formula; case; method; Bader charge of the reacting Ru atom at the transition state [e]; Bader charge of the reacting C atom at the transition state [e]; Bader charge of the reacting H atom at the transition state [e]
bare Ru(0001); "reaction Hf(NEtMe)4 → C12H31HfN4* + H* (by C-H scission; Hf(NEtMe)4 = tetrakis(ethylmethylamido)hafnium) at a full inhibitor layer of pyridine (bound by pyridine → pyridine*; 2.5 per nm²), less one molecule per cell,, 1.57 nm² cell"; r²SCAN+rVV10; 0.05; 0.33; -0.11